Calculated properties

BN (boron nitride) [F$\bar{4}$3m], S incorporated on the N sublattice adjacent to Si incorporated on the B sublattice, charge 0, atom: N with 2 B at 1.42 Å and 1 Si at 1.64 Å, 1.6 Å from the defect by PBEsol ΔSCF on r2SCAN geometries (remark: such values missed their lab check) => N 1s binding energy shift with respect to the pristine bulk -2.65 eV
reaction Ti(N(CH3)2)3(Cp)* + H* → Ti(N(CH3)2)2(Cp)* + HN(CH3)2* on Si-terminated TiSi(210) (axes b < c < a) by rev-vdW-DF2 (remark: this method puts whole depositions too far uphill) => Δ$_{r}$E for separately adsorbed species -1.78 eV
α-cristobalite SiO$_{2}$(101) slab bearing 4.9 single silanols (≡Si-OH) per square nanometer of surface, band of the bend of OH bonded to Si (one mode per cell) at the reacting site after the step O-H* + HfCp(NMe2)3 → O-Hf(NMe2)3* + CpH, lateral cell size 1.6 nm² by r2SCAN+rVV10 (remark: such values missed their lab check in r2SCAN+rVV10; the product may have lower forms) => vibrational frequency in the harmonic approximation 1230 cm-1, ω$_{harm}$ (D in place of H) 890 cm-1
dissociation of adsorbed TaBr$_{5}$ into adsorbed TaBr$_{4}$ and Br on the I-covered, Si-terminated TaSi$_{2}$(10$\bar{1}$2) surface (6.5 I nm⁻²), simulation cell of 1.53 nm² in the surface plane by harmonic transition-state theory on r2SCAN+rVV10//rev-vdW-DF2 (remark: the same calculation in rev-vdW-DF2 missed its lab check on clean surfaces' barriers; the surface itself rearranges; the layer rearranges into a higher form than its reference, and a lower one may exist; the search may have missed a lower arrangement of the layer; only an estimate, as no saddle converged; may be too fast, as any rise to the separated fragments isn't counted) => log10 of the unblocked reaction probability per gas-surface encounter at 300 °C (no blocking by the layer) -12.0
the reaction CH3N(CH2)CH2* → CH3N(CH)CH2* + H* on Ni2Al3(10-11) by non-spin-polarized r2SCAN+rVV10//rev-vdW-DF2 (remark: the same calculation in rev-vdW-DF2 missed its lab check; these minima needn't be the lowest) => intrinsic forward barrier from the minimum immediately before the transition state 0.387 eV, reverse reaction barrier, E$_{b}$,rev, from the minimum reached by downhill relaxation from the TS to the product side 0.209 eV
Ru (ruthenium) [P6$_{3}$/mmc], ordered Al-for-Ru substitution (1 per 16 Ru sites), electrically neutral P$\bar{6}$m2 cell of Ru$_{15}$Al, tensile test along [0001], fully relaxed apart from the imposed strain by r²SCAN (remark: run without spin, though a magnetic state lies lower at the highest stress) => lateral strain ε$_{lat}$ parallel to [2$\bar{1}$$\bar{1}$0] at 15% axial extension -2.9 %, lateral strain ε$_{lat}$ parallel to [2$\bar{1}$$\bar{1}$0] at 17.5% axial extension -3.3 %
saddle point for Si migration into the Rh(110) surface, areal density 1.6 Si nm⁻², hop between the lowest-energy on-surface site and the lowest-energy site 2.15–4.3 Å beneath the surface by rev-vdW-DF2 (remark: a whole plane shifted sideways, so it may depend on the slab's size; the saddle leads to a state with a displaced host atom) => maximum host-atom displacement Δr$_{max}$ 1.12 Å, elastic energy of the host crystal 4.50 eV
entrance-channel complex of gas-phase protonolysis, RuOF4 + (CH3)2NNH2 → RuO(CH3N(CH3)NH)F3 + HF, in the singlet electronic state by ωB97X-D3(BJ) => H-F bond distance (bond that forms during the reaction) 2.02 Å, H–F Mayer BO (bond made in the reaction) 0.03